DFT results

With r2SCANh, we obtain for BaGa2O3S [#44] a heat of formation of -2.2 eV/atom.

With r2SCAN+rVV10, we obtain for KIn2Sb2 [#194] a heat of formation of -0.3 eV/atom.

With r2SCAN, we obtain for Zr5N4 [I4/m] a heat of formation of -1.8 eV/atom.

Calculations on cubic Ca2Ge with r2SCAN+rVV10 yield a heat of formation of -0.7 eV/atom.

With r2SCAN, we obtain for La2Rh4In3 [Cmce] a heat of formation of -0.7 eV/atom.

With r2SCAN, we obtain for Zr5Au3 [P4/mmm] a heat of formation of -0.5 eV/atom.

With r2SCAN, we obtain for Cs2MnS2 [Ibam] a heat of formation of -1.3 eV/atom.

With r2SCAN, we obtain for CaAg10Al2 [#69] a heat of formation of -0.1 eV/atom.

With r2SCAN, we obtain for rock salt LaO [#225] a heat of formation of -3.1 eV/atom.

With HSE06, we obtain for Tl6WO12 [#148] a heat of formation of -0.9 eV/atom.

With r2SCAN, we obtain for Zr2TiN3 [#71] a heat of formation of -1.9 eV/atom.

Calculations on orthorhombic Lu2W3O12 with r2SCANh yield a heat of formation of -2.8 eV/atom.

With r2SCAN+U, we obtain for YbVO3 [#2] a heat of formation of -3.1 eV/atom.

Calculations on Na12Hg [#204] with r2SCAN yield a heat of formation of 0.0 eV/atom.

With r2SCAN, we obtain for RbKCO3 [#15] a heat of formation of -1.9 eV/atom.

Calculations on α-ZrSi with r2SCAN yield a heat of formation of -1.0 eV/atom. Experiment gives ZrSi (Pnma) a formation enthalpy of -37 kcal/mol, or -0.802 eV/atom (FeB type, 298 K).

Calculations on DyMoC2 [#62] with r2SCAN yield a heat of formation of -0.4 eV/atom.

Calculations on LiSc2Pt2 [#71] with r2SCAN yield a heat of formation of -1.0 eV/atom.

Calculations on RaCr2O6 [Cmcm] with r2SCAN+U yield a heat of formation of -2.3 eV/atom.

With r2SCAN+U, we obtain for Ca2Co3O8 [#2] a heat of formation of -1.7 eV/atom.

Calculations on Co3(BO3)2 [Pnnm] with r2SCAN yield a heat of formation of -1.8 eV/atom.

With HSE06, we obtain for IrP3O9 [P-1] a heat of formation of -1.9 eV/atom.

With r2SCAN, we obtain for Cd2MnS3 [#8] a heat of formation of -0.9 eV/atom.

Calculations on Mg2CoGa3 [#63] with r2SCAN yield a heat of formation of -0.2 eV/atom.